Calculations on the (10-1) surface of Cs2CuHS2 in P21/m with r2SCAN+rVV10 yield a γ_surf of 0.26 J m⁻². With DFT (r2SCAN), we obtain for the (001) BaPt2Al2 surface in I4/mmm a workfunction of 1.82 eV. With r2SCAN+rVV10, we obtain for the (110) Ba3Ir4Sb4 surface in I-43m (terminated at a different atomic plane) a γ_surf of 0.76 J m⁻². With r2SCAN+rVV10, we obtain for CuBeBr3 in P42/mnm a V/N of 24.1 A^3/atom. Calculations on alpha-zirconium nitride bromide with hybrid DFT (HSE06) yield a calculated min. direct gap of 2.88 eV. With hybrid DFT (HSE06), we obtain for BaY2Te4 in Pnma a calculated min. direct gap of 1.41 eV. With VASP (PBEsol with hybrid band edges), we obtain for InSe–40% GaSe solid solution with 10^16.7 cm⁻³ Cd doping, grown at 650 °C (anion share 0.89) (remark: in holes, at the solubility limit) a log10 of the doping limit in cm⁻³ of 16.19. With r2SCAN+rVV10, we obtain for Na2ZrO3 in C2/m a magnetic moment of 0.00 μB per atom. With DFT (r2SCAN), we obtain for Sc2Ni2In in P4/mbm a ρ of 6.34 g/cc, a formation energy with respect to competing phases of 14 meV/atom, a cohesive energy per atom of 4.48 eV per atom and a DOS(EF) of 0.52 per eV per atom. Calculations on Cu–0.1% Zr with a grain size of 140 nm and Σ5(310) grain boundaries with PBE activation and segregation energies in a Korhonen-type stress, solute and void model yield a log10 lifetime (h) of 6.39. With DFT (r2SCAN), we obtain for ThOsIrP2 in P4/nmm a magnetic moment of 0.00 μB per atom. Calculations on NbMo (B2) with Mo richness of 0.6 with VASP (PBEsol) yield an average surface energy of 2.69 J m⁻², a scatter in the work function φ of 415 meV and a surface stress (mean) of 1.95 N/m. With DFT (PBE), we obtain for the (10-11) CaAuAs surface in P63/mmc (terminated at a different atomic plane) a γ_surf of 0.74 J m⁻². Calculations on gallium(II) chloride (GaCl2) in Pnna with DFT (r2SCAN) yield a formation energy from the elements of -1.17 eV per atom. As measured, it has a formation enthalpy of -168.2 kcal/mol for Ga2Cl4. With HSE (25% exact exchange, 33% in cubic BN) defect energies in mass action, we obtain for a crystal of BAs grown at anion share 0 and a temperature of 900 °C, with beryllium doping of 10^19 per cm³ a log₁₀ of the hole density in cm⁻³ of 19.00 and a chemical potential excess over saturation of -0.0368 eV. With DFT (r2SCAN), we obtain for the (001) PrRuGe surface in P4/nmm a γ_surf of 0.52 J m⁻².